First-principles data

Within HSE03, Zn4SSe3 (P3m1) is found to have a calculated band gap of 2.40 eV.

Within hybrid DFT (HSE06), MoCo4Al5 (P4/mmm) (-2.4% biaxial strain in the (001) plane) (remark: doubtful) is found to have an energy relative to the unstrained cell of 11.53 meV/atom.

Within LDA+U, Pb2MnWO6 (lead manganese tungstate) (C2/m) (uud state) is found to have a net moment of 0.17 μB/atom.

Within DFT (PBEsol), Bi2Ba4S (I4/mmm) (under 3 GPa) (remark: doubtful: two programs disagree under PBEsol) is found to have a mean electron mass of 0.32 m_e.

Within DFT (PBEsol), Ni3S (C2/m) (under 5 GPa) is found to have a density of states within about 0.2 eV of the Fermi level of 0.913 states/eV per atom.

WGaInO6 (P-31c) was studied in hybrid DFT (HSE06), where its volume equals 11.4 Å³/atom.

B2 ZrZn was studied in PET-OMat-S (machine-learned potential), where its energy of formation equals -0.29 eV/atom.

SO3 (sulfur trioxide) (P2_1/c) ((001) biaxial strain, ε = +2%) was studied in PBEsol+D3(BJ), where its calculated smallest direct gap equals 5.808 eV.

SnCd6SiNF (F-43m) was studied in hybrid DFT (HSE06), where its energy of formation equals 0.21 eV/atom.

PdSe (palladium(II) selenide) (Fm-3m) was studied in r²SCAN+rVV10, where its density of states within about 0.2 eV of the Fermi level equals 0.546 states/eV per atom, its mean Fermi velocity equals 9.706 10⁵ m/s and its energy relative to the R-3m structure equals -32.09 meV/atom.

Within SCAN+rVV10, AgCu (R-3m) (-0.75% uniaxial strain along [0001]) is found to have a volume of 14.2 Å³/atom.

Within PET-OMat-S (machine-learned potential), Au2CaSrSi2 (P-3m1) (remark: without LO-TO splitting) is found to have a top optical phonon of 287 cm-1.

HgCd2Mg2Te5 (Cm) ((001) biaxial strain, ε = -2%) was studied in DFT (PBEsol), where its volume equals 33.4 Å³/atom.

Within TPSS, calcite-type InBO3 (R-3c) is found to have a mean electron mass of 0.43 m_e.

Within PBEsol+D3(BJ), wurtzite cadmium selenide (P6_3mc) is found to have a hole mass (harmonic mean over directions) of 0.218 m_e. In the lab, it shows a hole mass of 0.6 m_e.

Within DFT (r2SCAN), CdSnS2 (P-3m1) is found to have a hole mass (harmonic mean over directions) of 0.504 m_e, a shear modulus (Hill average) of 26.65 GPa, a Young's modulus (Hill average) of 70.76 GPa, an elastic constant C11 of 101.2 GPa and an elastic constant C12 of 47.80 GPa.

Within HSE06+D3(BJ), C18H10Cl2 (P-1) (under 2 GPa) is found to have a lowest optical phonon at the zone centre (negative if imaginary) of 30.19 cm⁻¹.

Within MACE-MPA-0 (machine-learned potential), Pb2SnTi3O9 (P4/mmm) (at 4 GPa) is found to have a volume of 12.2 Å³/atom.

HfZrSnS6 (R-3) (on the lattice of HfZrSnSe6) was studied in r²SCAN+D3(BJ), where its mean distance to the nearest neighbour equals 2.588 Å and its mean distance from the S site to its 3 nearest neighbours equals 2.594 Å.

GaPd2La (P6_3/mmc) was studied in DFT (PBEsol), where its volume equals 19.9 Å³/atom.

Within MS-B86bl, Ir2B3 (P6_3/mmc) is found to have a density of states within about 0.2 eV of the Fermi level of 0.225 states/eV per atom.

Within DFT (r2SCAN), GaCuY (C2/m) is found to have a density of 6.527 g/cm³, a mean distance to the nearest neighbour of 2.641 Å, a lattice constant a of 10.11 Å, a lattice constant b of 4.301 Å, a lattice constant c of 7.035 Å and a β of the conventional cell of 132.3 °.

Pd4Si (P4/nmm) (+2.4% shear deformation between [100] and [001]) was studied in PET-MAD-S 1.6 (machine-learned potential), where its energy relative to the unstrained cell equals 1.326 meV/atom and its shear stress equals 1.182 GPa.

Within TASK, Zn3Hg3Se5Te (P3m1) is found to have a hole mass (harmonic mean over directions) of 0.274 m_e.